the reaction SiH3N(CH3)2* → N(CH3)2* + SiH3* on Si-terminated Mo3Si(110) precovered with 3.0 CO per nm² (surface cell area 1.35 nm²) was studied in optB88-vdW//rev-vdW-DF2 (remark: the same calculation in rev-vdW-DF2 missed its lab check on clean surfaces' barriers), where its reaction barrier measured from the adsorbed reactant equals 1.49 eV, its transition-state energy relative to the gas-phase reactant equals -0.66 eV and its coverage-induced shift of the transition-state energy from its clean-surface value, both relative to the gas phase equals -0.09 eV.
Ag diffusion along the Cu(111)/O-terminated α-quartz SiO2(0001) coincidence interface (4:1 lattice match, 0° rotation, strains of 2.8% and 2.8% in SiO2) was studied in r²SCAN (remark: this method missed its lab check; an idealized interface), where its diffusion activation energy along [-101], including any defect formation equals 1.29 eV, its diffusion activation energy along [1-21], including any defect formation equals 1.29 eV, its activation energy difference relative to bulk diffusion, along the easiest direction equals -0.51 eV and its activation energy in the easiest direction minus the bulk value, plus the segregation energy equals -0.87 eV.
Within DD-r2SCAN, Va_Ca-mediated Mg_Ca diffusion in CaF2 (calcium difluoride) (Fm-3m) (path: the lowest for long-range travel, charge -2) (remark: not checked against measurements) is found to have a diffusion barrier of 1.79 eV, a migration volume (positive if pressure raises the barrier) of 11.8 Å^3, a dE_m/dε for in-plane biaxial strain, (001) plane (ε > 0 in tension, min. over orientations) of -181 meV/%, a highest slope of migration energy vs. tensile biaxial strain in the (001) plane among hop orientations of 0 meV/%, a smallest signed change in migration barrier per unit tensile strain over all orientations, uniaxial stress along [110] of -85 meV/% and a max. dE_m/dε over orientations (uniaxial stress ∥ [110], tensile ε > 0) of 85 meV/%.
Within HSE, As on Ga's site next to a vacancy of Ga in zinc-blende GaAs (F-43m) (charge 0, spin 1/2, about C1 symmetry) (remark: probably depends on the cell's size) is found to have a total net spin on arsenic atoms of 0.87 electrons and a total net spin on gallium atoms of 0.13 electrons.
Within HISS, an As vacancy near the interface of Al2O3 on In-terminated InAs(001) (2.0 Å into the InAs from interface 1, the upper cation-terminated (001) face of InAs against Al2O3, at a site bonded to 4 In) (remark: one site in one model; one charge is only metastable; includes a wider rearrangement of the stack; the defect moves or rebonds away from this site; the same calculation in HSE06 missed its lab check) is found to have an E(-1/-2) − E_V, with E_V of InAs of 1.93 eV.
An O atom (bonded to 3 Ga at 1.89 to 1.92 Å) in a-GaZnO (Ga:Zn = 5:1) (quenched structure 8, no defects) was studied in r2SCAN with semicore states (remark: such values missed their lab check; a learned potential made the glass), where its ¹⁷O quadrupole coupling C_Q (eQV_zz/h) equals 5.83 MHz.
Within rev-vdW-DF2 on r2SCAN+rVV10 geometries, one CH4 molecule in a-As2Se3 (most stable site in a single supercell, center 2.63 Å from the nearest unperturbed host atom, shortest guest–host distance d(H–Se) = 2.70 Å) (remark: not checked against measurements; a learned potential made the glass) is found to have an insertion energy (from the gas phase, negative when bound) of 0.01 eV.
the bottom Pt(111) / wurtzite Al0.67Sc0.33N (0001) / top Au(111) capacitor at short circuit (8 cation planes thick, ordered alloy with zigzag chains of the rarer cation, fcc Pt and fcc Au strained to fit the film, abrupt single-domain model, at the bottom electrode) was studied in LDA on r2SCAN+rVV10 geometries (remark: the same calculation in r2SCAN+rVV10 missed its lab check; includes any change in the interface's bonding), where its Φ_n(P away from electrode) − Φ_n(P toward electrode) equals -0.31 eV.